Simulation summary

With ωB97M-V/SMD//B3LYP-D4, we obtain for the second transition state in the aqueous cleavage of the W-O bond of WO2(OH)-OWO2OH (a cluster model of WO3) by HO2⁻ (keeping its O-O bond) (3 further explicit waters, etchant at 1 mol/L, a path on which the metal first binds the new group; at this point: H transfer) a WBI of the W–O bond to the leaving group of 0.64, a q_IAO(central W) of 2.09 e and an IAO charge on the leaving O of -0.87 e.
With ωB97M-V/SMD//B3LYP-D4, we obtain for the transition state in the aqueous cleavage of the W-O bond of WO2(OH)-OWO2OH (a cluster model of WO3) by water (helped by NH3) (3 further explicit waters, etchant at 1 mol/L, hydrolysis; at this point: W-O breaks) a WBI of the W–O bond to the leaving group of 0.08, a q_IAO(central W) of 2.08 e and an IAO charge on the leaving O of -0.83 e.